DFT results

[PBE] beta-FeB [Pnma], (001) surface, 8.0 Å film: total magnetic moment per atom = 0.90 μB per atom
[PET-MAD-S 1.6 (machine-learned potential)] tetragonal ordered Sc0.5Al0.5N [#123]: cell volume per atom = 10.0 A^3/atom
[MACE-MPA-0 (machine-learned potential)] In3AsSb2 [Imm2], (010) surface, 13.8 Å film: surface energy γ = 0.38 J/m^2
[LDA] monoclinic HfZr2N3 [#10], neutral interstitial N (N_i), 24-atom cell, chemical potentials of the pure elements (remark: doubtful: it includes the strain energy of another functional's geometry): energy of formation = 1.79 eV
[RPBE] trigonal TaSiC2 [#156]: mean density of states in a window of roughly ±0.4 eV centred on EF = 0.252 states/eV per atom
[r2SCAN] rhombohedral NaLiNb2O6 [#146], H atom occupying an O lattice site (HO) (4-fold site), 1-in-24 replacement: lattice constant a = 5.345 Å, unit-cell edge length c = 13.82 Å, average bond length at the dopant site (4 nearest neighbors) = 2.188 Å, lattice volume change on a per-atom basis = -0.224 %
[PBEsol] orthorhombic SnSi2CGe2 [#44], (100) surface plane, t_film = 5.4 Å: WF = 4.73 eV
[rVV10] 3R-MoSSe [R3m], sheet, 1 layer: calculated minimum direct energy gap = 1.513 eV
[PBEsol] monoclinic ordered Sn0.5Ge0.4Si0.1 [#8], In atom occupying a Sn lattice site (InSn) (site 3 of 5), 1-in-15 replacement: ΔE_sub = 0.19 eV
[PBE+D3(BJ)] monoclinic W2Mo2S5Se3 [#6]: cell volume per atom = 18.3 A^3/atom
[PBE] C54 TiSi2 [#70], Ta atom occupying a Ti lattice site (TaTi), 1-in-12 replacement: lattice constant a = 4.812 Å, b = 8.271 Å, unit-cell edge length c = 8.569 Å, average bond length at the dopant site (10 nearest neighbors) = 2.709 Å, lattice volume change on a per-atom basis = 0.282 %
[r2SCAN] L12 FeNi3 [#221], (111) surface plane, t_film = 6.0 Å: total magnetic moment per atom = 1.34 μB per atom
[r2SCAN] trigonal TaMoCN [#156], (11-20) surface plane, t_film = 7.3 Å: mean density of states in a window of roughly ±0.2 eV centred on EF = 0.348 states/eV per atom
[PBE0@PBE] β-InGaO3: calculated bandgap = 4.11 eV [lab value: band gap = 3.3 eV (β-Ga2O3 type, approximate)]
[PBEsol] orthorhombic Ir7Pt [#65]: mean density of states in a window of roughly ±0.4 eV centred on EF = 1.022 states/eV per atom
[PBE] orthorhombic ordered PdGe0.5Si0.5 [#31]: mean density of states in a window of roughly ±0.2 eV centred on EF = 0.244 states/eV per atom
[PBEsol] epsilon-Au3In: enthalpy of formation = -0.14 eV per atom
[LDA] monoclinic InGa2Al2As5 [#8], S atom occupying an As lattice site (SAs) (next to 3 Ga and 1 In), 1-in-15 replacement (remark: doubtful: it includes the strain energy of another functional's geometry): ΔE_sub = 0.09 eV
[PBE+D3(BJ)] InTe [C2/m], (010) surface, 4.5 Å film (remark: doubtful: it includes the strain energy of another functional's geometry): surface energy γ = 0.26 J/m^2
[PET-MAD-S 1.6+D3(BJ) (machine-learned potential)] hexagonal PbI2 [#186], ultrathin sheet, layer count 3: energy of cleavage = 0.19 J/m^2
[WC] hexagonal CoAg [#187], (11-20) surface plane, t_film = 9.3 Å: mean density of states in a window of roughly ±0.2 eV centred on EF = 1.176 states/eV per atom, spin polarization near the Fermi level = -71.32 %, largest atomic spin magnetic moment = 1.840 Bohr magnetons
[LDA] hexagonal close-packed Ni, (0001) surface plane, t_film = 10.2 Å: total magnetic moment per atom = 0.58 μB per atom
[SCAN] monoclinic NbWS2Se2 [#6] (remark: doubtful: it includes the strain energy of another functional's geometry): enthalpy of formation = -0.84 eV per atom
[PBEsol] LiC6 [P6/mmm]: enthalpy of formation = -0.05 eV per atom
[PBE] D024 TiPd3, (0001) surface plane, t_film = 11.3 Å: surface energy γ = 1.48 J/m^2
[optB88-vdW] Ag2CuSn [Pmn21], (100) surface, 9.2 Å film: WF = 4.56 eV
[LDA] monoclinic Mg4CdCuO6 [#10], neutral O vacancy defect (VO) (site 4 of 4), 24 atoms/cell: largest atomic spin magnetic moment = 0.001 Bohr magnetons
[PBE] Ga2Se3, (010) film, about 12 Å thick, with Te for the outermost Se: E_vac − E_VBM = 5.23 eV
[PBE+D3(BJ)] trigonal RhPtO4 [#156] (remark: doubtful): mean density of states in a window of roughly ±0.4 eV centred on EF = 0.458 states/eV per atom
[r2SCAN] triclinic TiSnSiO6 [#1]: conduction-band effective mass = 1.21 m_0
[PBE] monoclinic In3Al2GaZn3O12 [#8]: mean bond length at the Ga site for 5-fold coordination = 1.977 Å, mean bond length at the Al site for 5-fold coordination = 1.892 Å
[PBE] monoclinic Ni4Pt2GeSi5 [#6]: mean bond length at the Ni site for 6-fold coordination = 2.423 Å, mean bond length at the Pt site for 6-fold coordination = 2.531 Å